Si(001)-(2×1) with no spectator adsorbates around the reaction site, reaction SiHCl* → SiCl* + H* (decomposition of an adsorbed fragment; the group's H moves to a surface Si atom that is two bonds from its site) bridging the two atoms of one dimer (Si and Si), 2.36 nm² cell | r2SCAN+rVV10 | H-Si distance at the transition state (a bond that the reaction forms): 1.67 Å | Si-H distance at the transition state (a bond that the reaction breaks): 1.98 Å | lower bound on the transition state's imaginary frequency: 834 cm-1